DFT results

Within transition-state theory on optB88-vdW//r2SCAN+rVV10, Mo(CO)6 adsorbed on a full inhibitor layer of pyrrole (bound by pyrrole → C4H4N* + ½ H2; 4.7 per nm²), less one molecule per cell, on clean W(110) (1.48 nm² surface unit cell) (remark: not checked against measurements; with estimated vibrations) is found to have a Arrhenius activation energy of molecular desorption (250 °C) of 1.02 eV, a log10 of the rate constant of molecular desorption in s⁻¹ (150 °C) of 7.3, a log10 of the rate constant of molecular desorption in s⁻¹ (250 °C) of 9.7 and a log10 of the rate constant of molecular desorption in s⁻¹ (350 °C) of 11.2.
H2O adsorbed on a full inhibitor layer of hexanethiol (bound by HexSH + OH* → C6H13S* + H2O; 4.2 per nm²) on amorphous HfO2 with 6.7 OH per 100 Å² of surface (1.19 nm² surface unit cell) was studied in transition-state theory on ωB97M-V//r2SCAN+rVV10 (remark: r2SCAN+rVV10 missed its lab check on layers' densities and losses; one patch of a glass that a learned potential made), where its Arrhenius activation energy of molecular desorption (250 °C) equals 0.66 eV, its log10 of the rate constant of molecular desorption in s⁻¹ (150 °C) equals 8.2, its log10 of the rate constant of molecular desorption in s⁻¹ (250 °C) equals 9.7, its log10 of the rate constant of molecular desorption in s⁻¹ (350 °C) equals 10.7 and its log10 of the rate constant of molecular desorption in s⁻¹ (450 °C) equals 11.4.
MoCl5 adsorbed on a full inhibitor layer of pyrrole (bound by pyrrole + OH* → C4H4N* + H2O; 2.7 per nm²) on amorphous Al2O3 with 7.2 OH per 100 Å² of surface (1.11 nm² surface unit cell) was studied in transition-state theory on rev-vdW-DF2//r2SCAN+rVV10 (remark: not checked against measurements; one patch of a glass that a learned potential made; the slab has a lower form; with estimated vibrations), where its Arrhenius activation energy of molecular desorption (400 °C) equals 1.14 eV, its log10 of the rate constant of molecular desorption in s⁻¹ (250 °C) equals 8.4, its log10 of the rate constant of molecular desorption in s⁻¹ (400 °C) equals 10.9 and its log10 of the rate constant of molecular desorption in s⁻¹ (550 °C) equals 12.4.
Bis(cyclopentadienyl)dimethylhafnium adsorbed on a full inhibitor layer of butylphosphonic acid (bound by BuPO3H2 + OH* → PC4H10O3* + H2O; 3.4 per nm²), less one molecule per cell, on amorphous SiO2 with 4.1 OH per 100 Å² of surface (1.45 nm² surface unit cell) was studied in transition-state theory on rev-vdW-DF2//r2SCAN+rVV10 (remark: not checked against measurements; one patch of a glass that a learned potential made; the slab has a lower form; with estimated vibrations), where its Arrhenius activation energy of molecular desorption (250 °C) equals 0.65 eV, its log10 of the rate constant of molecular desorption in s⁻¹ (150 °C) equals 10.0, its log10 of the rate constant of molecular desorption in s⁻¹ (250 °C) equals 11.5 and its log10 of the rate constant of molecular desorption in s⁻¹ (350 °C) equals 12.5.
(dimethylamino)trimethylsilane adsorbed on β-Si3N4(0001) with 6.0 OH and 6.0 NH per nm² (1.50 nm² cell) was studied in transition-state theory on optB88-vdW//r2SCAN+rVV10 (remark: not checked against measurements; the slab has a lower form), where its Arrhenius activation energy of molecular desorption (250 °C) equals 1.02 eV, its log10 of the rate constant of molecular desorption in s⁻¹ (150 °C) equals 5.5, its log10 of the rate constant of molecular desorption in s⁻¹ (250 °C) equals 7.9, its log10 of the rate constant of molecular desorption in s⁻¹ (350 °C) equals 9.4 and its log10 of the rate constant of molecular desorption in s⁻¹ (450 °C) equals 10.5.
Bis(cyclopentadienyl)dimethylhafnium adsorbed on bare TiN(100) (1.16 nm² cell) was studied in transition-state theory on rev-vdW-DF2//r2SCAN+rVV10 (remark: not checked against measurements), where its Arrhenius activation energy of molecular desorption (250 °C) equals 0.70 eV, its log10 of the rate constant of molecular desorption in s⁻¹ (150 °C) equals 9.8, its log10 of the rate constant of molecular desorption in s⁻¹ (250 °C) equals 11.4 and its log10 of the rate constant of molecular desorption in s⁻¹ (350 °C) equals 12.4.
Tetrakis(dimethylamido)hafnium adsorbed on a full inhibitor layer of pyridine (bound by pyridine + H* → C5H6N*; 1.4 per nm²) on amorphous TiO2 with 4.1 OH per 100 Å² of surface (1.46 nm² surface unit cell) was studied in transition-state theory on HSE06-D3(BJ)//r2SCAN+rVV10 (remark: not checked against measurements; one patch of a glass that a learned potential made; the reference layer relaxed to a lower form; with estimated vibrations), where its Arrhenius activation energy of molecular desorption (250 °C) equals 1.77 eV, its log10 of the rate constant of molecular desorption in s⁻¹ (150 °C) equals 1.9, its log10 of the rate constant of molecular desorption in s⁻¹ (250 °C) equals 6.0 and its log10 of the rate constant of molecular desorption in s⁻¹ (350 °C) equals 8.7.
Within transition-state theory on r2SCAN+rVV10, HfCl4 adsorbed on a full inhibitor layer of (dimethylamino)trimethylsilane (bound by SiMe3(NMe2) → SiC5H14N* + ½ H2; 2.0 per nm²), less one molecule per cell, on bare Cu(100) (1.01 nm² cell) (remark: not checked against measurements; with estimated vibrations) is found to have a Arrhenius activation energy of molecular desorption (250 °C) of 1.81 eV, a log10 of the prefactor of molecular desorption in s⁻¹ (250 °C) of 16.6, a log10 of the rate constant of molecular desorption in s⁻¹ (150 °C) of -5.0, a log10 of the rate constant of molecular desorption in s⁻¹ (250 °C) of -0.8 and a log10 of the rate constant of molecular desorption in s⁻¹ (350 °C) of 2.0.
Within transition-state theory on rev-vdW-DF2//r2SCAN+rVV10, bis(acetylacetonato)dioxomolybdenum adsorbed on a full inhibitor layer of bis(dimethylamino)dimethylsilane (bound by SiMe2(NMe2)2 → SiC6H17N2* + ½ H2; 2.0 per nm²), less one molecule per cell, on clean Mo(110) (1.54 nm² surface unit cell) (remark: not checked against measurements; with estimated vibrations) is found to have a Arrhenius activation energy of molecular desorption (250 °C) of 5.15 eV, a log10 of the rate constant of molecular desorption in s⁻¹ (150 °C) of -39.2, a log10 of the rate constant of molecular desorption in s⁻¹ (250 °C) of -27.4 and a log10 of the rate constant of molecular desorption in s⁻¹ (350 °C) of -19.5.